Computed values

BaPbF$_{6}$ (barium hexafluoroplumbate) (R$\bar{3}$m), oxygen at the fluorine position (OF), doped with 4.17% oxygen by GGA-PBEsol => net spin moment of the cell 1 μB, largest spin moment on one atom 0.865 μB
3R-TaSe2 (R3m), Bi substituting for Ta, 25% Bi by DFT-LDA => density of states within about 0.4 eV of the Fermi level 0.428 states/eV per atom
GaAl3P2As2 (P3m1), neutral Al vacancy (next to 1 As and 3 P), 32-atom cell, from the pure elements by DFT-LDA (remark: doubtful: it includes the strain energy of another functional's geometry) => defect formation energy 4.74 eV
PdRh$_{2}$Se$_{4}$ (I4$_{1}$/amd), neutral rhodium vacancy (VRh), 28-atom simulation cell by r2SCAN meta-GGA => mean outward shift of the defect site's first shell of neighbours 0.010 Å, largest shift of a host atom 0.081 Å
V$_{5}$Mo$_{7}$(100) surface (C2/m), slab thickness = 6.5 Å by GGA-PBEsol => surface energy 3.20 J/m²
La$_{2}$Pd$_{6}$B(0001) surface (P$\bar{3}$m1), slab thickness = 15.9 Å by HSE12s => theoretical band gap 0.00 eV
Al$_{2}$Se$_{3}$ (aluminum selenide) (P3m1), nanosheet, 1 monolayer by rVV10 => energy of formation -0.75 eV per atom
LaRh$_{6}$Sn$_{4}$ (P$\bar{6}$m2), lead at the tin position (PbSn) (9-fold site), on 1 of 12 sublattice sites by MS-B86bl => density of states within about 0.4 eV of the Fermi level 0.495 states/eV per atom
wolframite indium niobate(001) surface, slab thickness = 10.3 Å by HSE06 hybrid DFT => theoretical smallest direct gap 4.252 eV
ordered HfS$_{1.5}$Se$_{0.5}$ (Pm), nanosheet, 1 monolayer by HSE06+D3 => mean distance to the nearest neighbour 2.554 Å, height between the outermost atoms 3.031 Å, lattice constant a 3.651 Å, lattice constant b 6.321 Å
Cd3Hg4ZnS8 (Pm), Ag substituting for Cd (site 3 of 3), 1 in 6 by r2SCAN meta-GGA => lattice constant a 6.739 Å, lattice constant b 4.087 Å, lattice constant c 14.36 Å, mean distance from the doped site to its 4 nearest neighbours 2.526 Å, change in volume per atom -0.723 %
HfVS$_{2}$Se$_{2}$ (C2/m), nanosheet, 1 monolayer by r2SCAN+D3(BJ) => density of states within about 0.2 eV of the Fermi level 0.305 states/eV per atom, spin polarisation near the Fermi level 75.32 %, largest spin moment on one atom 1.416 μB
Sr2TiRuO6 (Fm-3m) by r2SCAN+D3(BJ)-ATM => spin polarisation near the Fermi level -98.41 %, largest spin moment on one atom 1.248 μB
ScCo2Ga3 (Cmcm) by HSE06 hybrid DFT => energy of formation -0.25 eV per atom
Ca2Pd4PAs3 (P-4m2) by r2SCAN meta-GGA => density of states within about 0.4 eV of the Fermi level 0.441 states/eV per atom
SrCu2O2 (I41/amd), Cd substituting for Cu, 12.5% Cd by r2SCAN meta-GGA => lattice constant c 9.708 Å, change in volume per atom 4.447 %